DFT results

## aluminum nitride (AlN) [No. 186], ordered alloy with Cd substituting for 1 of 8 Al atoms, WZ structure, P3m1 Al7CdN8 cell, charge state q = 0, tension ∥ [0001], other σij = 0
DFT (r2SCAN) results
Al-N bond length (most elongated bond of this type) under a tensile strain of 12.5%: 2.300 Å
Al-N bond length (most elongated bond of this type) under a tensile strain of 13.8%: 2.486 Å